crystal	space group	case	functional	result	observed
MnAl	Pm-3m	Be substituting for Al, 1 in 16	PBEsol+DMFT	largest lasting magnetic moment of any d shell in the paramagnetic regime 2.592 Bohr magnetons; max. d-shell μ_inst 2.981 Bohr magnetons	-
W2B	#140	-	BEEF-vdW	mean density of states in a window of roughly ±0.4 eV centred on EF 0.542 states/eV per atom	-
Sc2RuZn2(110)	#139	t_film = 9.1 Å	r2SCAN	nearest-neighbor distance averaged over all atoms 2.658 Å; extent of the slab's atomic coordinates along the surface normal 7.017 Å; shortest interatomic contact 2.598 Å	-
As2Se3	#164	2D sheet, 3 monolayers	GW (G₀W₀@r2SCAN)	theoretical bandgap energy 0.9 eV	bulk As2Se3 (amorphous): optical gap = 1.73 eV (optical absorption and reflectivity)